SiC [F-43m], in shear on (111) along [1-10], other stresses relaxed | DFT (r2SCAN) | bond distance r_Si–C (bond with the largest elongation, shear strain 17.5%) 1.912 Å | bond distance r_Si–C (bond with the largest elongation, shear strain 21%) 1.923 Å | bond distance r_Si–C (bond with the largest elongation, shear strain 24.5%) 1.935 Å | bond distance r_Si–C (bond with the largest elongation, shear strain 28%) 1.950 Å | bond distance r_Si–C (bond with the largest elongation, shear strain 31.5%) 1.965 Å | bond distance r_Si–C (bond with the largest elongation, shear strain 35%) 1.983 Å